| Formula | Case | Method | Remark | Result |
|---|---|---|---|---|
| SiCl<sub>2</sub>CH<sub>3</sub>(ads) on the mixed Mo–Si termination of tetragonal MoSi<sub>2</sub>(110) | - | rev-vdW-DF2 | this method missed its lab check | formation energy w.r.t. CH<sub>4</sub>(g) + SiH<sub>4</sub>(g) + HCl(g) + H<sub>2</sub>(g) -2.97 eV |
| interstitial Si near the interface of Si4O5N2 on Si(001) | 0.3 Å into the amorphous Si4O5N2 from interface 1, bonded to 1 N + 3 Si at charge +2, bonded to 1 O + 2 Si at charge -2, Fermi level at the VBM of Si, against Si | DFT-HSE06 | one site in one model; includes a wider rearrangement of the stack; the defect moves or rebonds away from this site; not checked against measurements | defect formation energy E<sub>f</sub> for q = -2 4.86 eV |